We ran PBEsol ΔSCF on r2SCAN+rVV10 geometries on a C atom (in C3H10NOSn; bonded to 3 H and N; one of 2 alike) of the adsorbed product of the step O-SnMe(NMe2)2* + H2O → O-SnMe(NMe2)(OH)* + HNMe2 (earlier: SnMe(NMe2)3 binds at O-H and loses NMe2 as HNMe2) on hydroxylated wurtzite ZnO(0001), with 5.6 bridging OH per nm² (coverage 0.92 per nm²) (remark: not checked against measurements; the slab has an unscreened polarization field; the product may have lower forms) and found that its core-level C 1s binding-energy shift (relative to C bonded to 3 H and N in gaseous SnMe(NMe2)3) is -1.95 eV.
We ran LDA on PBEsol geometries on Mo randomly substituted for Rh in Rh (Fm-3m, No. 225) (12.0 defects per 100 lattice sites) and found that its density of states at the Fermi level is 1.1 states/(eV atom).
We ran DD-r2SCAN on a nearest-neighbor Al_Si–F_i pair in 4H-SiC (global-minimum configuration found for each charge state) (remark: not checked against measurements) and found that its lowest principal value of the elastic dipole (positive if it expands the crystal) (charge 0) is 11.9 eV, its middle principal value of the elastic dipole (positive if it expands the crystal) (charge 0) is 12.5 eV and its highest principal value of the elastic dipole (positive if it expands the crystal) (charge 0) is 30.7 eV.
When an In atom (bonded to 6 O; 3.71 Å from the defect) at an O vacancy with one H 2.3 Å away (charge -1; as H on metal; the missing O was bonded to 3 In and 1 Ga; the metals nearest to the vacant site are Ga at 1.8 Å, In at 2.1 Å, In at 2.3 Å, In at 2.7 Å and Zn at 3.0 Å) in a-InGaZnO (In:Ga:Zn = 3:1:2) is calculated with HSE06 on r2SCAN geometries (remark: such values missed their lab check, which had only other elements; a learned potential made the glass; the structure isn't a minimum in HSE06; it may ionize in a larger cell; metals trap two of the electrons, and in HSE06 such forms are almost never as stable as charge +1), the quadrupole coupling C_Q of ¹¹⁵In is 166 MHz.